At the PBE level, RaFe2AsP [I4mm] (transition: Néel) shows a magnetic energy difference E_disordered − E_ordered of 69 meV per spin, a fraction of the local moment magnitude retained in the spin-disordered state of 93 % and a pressure of the spin-disordered paramagnetic state relative to the magnetically ordered state of -0.5 GPa.